When the reaction Ge-O-H* + GaMe3 → Ge-O-GaMe2* + CH4 (next cycle's ligand exchange; following O-H* + GeCl4 → O-GeCl3* + HCl and then O-GeCl3* + H2O → O-GeCl2(OH)* + HCl and then O-GeCl2(OH)* + H2O → O-GeCl(OH)2* + HCl and then O-GeCl(OH)2* + H2O → O-Ge(OH)3* + HCl; the grafted Ge is bonded to one O of the surface) on α-cristobalite SiO₂(101) surface with 4.9 single silanol groups/nm² (1.63 nm² supercell) is calculated with transition-state theory on HSE06-D3(BJ)//r²SCAN+rVV10 with a ωB97M-V cluster correction (remark: r2SCAN+rVV10 missed its lab check on barriers), the log10 of the rate constant (s⁻¹) for reaction from the adsorbed state at 300 °C is 5.4 and the log10 of the rate constant (s⁻¹) for reaction from the adsorbed state at 400 °C is 6.5.